Task: estimate the RPBE ΔSCF on r2SCAN+rVV10 geometries result for a surface Ir atom (bonded to 9 Ir, and to C of the adsorbate; 1.2 Å below the adsorbate-free surface's top heavy atom) beside intact adsorbed benzene on p(2×2)-O/Ir(111) (0.25 ML, fcc hollow) (coverage 0.98 per nm²) (remark: its lab check passed, but had no case like this; a bond of the surface opens).
Answer: core-level Ir 4f7/2 binding energy (from the Fermi level, calibrated to one measured line) 60.38 eV and core-level Ir 4f7/2 binding-energy shift (relative to the substrate's own line) -0.43 eV